With DFT-r2SCAN, we obtain for Ni2MnGa (Fm-3m) a maximum atomic magnetic moment μ_max of 3.65 Bohr magnetons, a μ_0M of 1.15 T, a magnitude of the spin polarization at the Fermi level of 57 % and an E(lowest non-FM order) − E(FM) of 40 meV per magnetic atom. In experiments on Ni2MnGa (Fm-3m), the ordered moment is 3.84 μB (L2_1 austenite, for Mn, neutron diffraction) and the saturation magnetisation is 0.603 T (Heusler, 290 K). With r2SCAN+U, we obtain for Rb2WF6 (P-3m1) (remark: the magnetic order is undecided) a maximum atomic magnetic moment μ_max of 0.95 Bohr magnetons, a μ_0M of 0.15 T and an E(lowest non-FM order) − E(FM) of 0.0 meV per magnetic atom. Calculations on Ca7Pd8GaTe8O48 (P1) with DFT-r2SCAN (remark: the magnetic order is undecided) yield a maximum atomic magnetic moment μ_max of 0.53 Bohr magnetons, a μ_0M of 0.01 T and an E(lowest non-FM order) − E(FM) of 0.0 meV per magnetic atom. Calculations on ZrCoSn (P-62m) with DFT-r2SCAN yield a maximum atomic magnetic moment μ_max of 1.33 Bohr magnetons, a μ_0M of 0.00 T, a magnitude of the spin polarization at the Fermi level of 0.00 % and an E(lowest non-FM order) − E(FM) of -92 meV per magnetic atom. Calculations on Cs2Pd2Sb (#166) with r2SCAN+rVV10 (remark: the magnetic order is undecided) yield a maximum atomic magnetic moment μ_max of 0.02 Bohr magnetons, a μ_0M of 0.02 T and a magnitude of the spin polarization at the Fermi level of 3 %. Calculations on SrLaN2 (#12) with DFT-r2SCAN yield a maximum atomic magnetic moment μ_max of 0.08 Bohr magnetons, a μ_0M of 0.00 T and a magnitude of the spin polarization at the Fermi level of 99 %. Calculations on TbDy (#187) with DFT-r2SCAN (remark: 4f moments left out; the magnetic order is undecided) yield a maximum atomic magnetic moment μ_max of 0.22 Bohr magnetons, a μ_0M of 0.00 T, a magnitude of the spin polarization at the Fermi level of 0.00 % and an E(lowest non-FM order) − E(FM) of 0.0 meV per magnetic atom. Calculations on Y36VW5O72 (#2) with DFT-r2SCAN (remark: the magnetic order is undecided) yield a maximum atomic magnetic moment μ_max of 0.03 Bohr magnetons, a μ_0M of 0.01 T and a magnitude of the spin polarization at the Fermi level of 61 %. With r2SCAN+U, we obtain for Ni8ScB15O32 (#1) a maximum atomic magnetic moment μ_max of 1.72 Bohr magnetons, a μ_0M of 0.00 T and an E(lowest non-FM order) − E(FM) of -6 meV per magnetic atom. With DFT-r2SCAN, we obtain for Ba7TiTa8O16N8 (#6) a maximum atomic magnetic moment μ_max of 1.05 Bohr magnetons, a μ_0M of 0.00 T and an E(lowest non-FM order) − E(FM) of -9 meV per magnetic atom. With r2SCAN+rVV10, we obtain for AgSeO3 (#12) a maximum atomic magnetic moment μ_max of 0.37 Bohr magnetons, a μ_0M of 0.00 T and an E(lowest non-FM order) − E(FM) of -55 meV per magnetic atom. Calculations on Magnéli phase V8O15 with r2SCAN+U yield a maximum atomic magnetic moment μ_max of 1.35 Bohr magnetons, a μ_0M of 0.50 T, a magnitude of the spin polarization at the Fermi level of 100 % and an E(lowest non-FM order) − E(FM) of 7 meV per magnetic atom.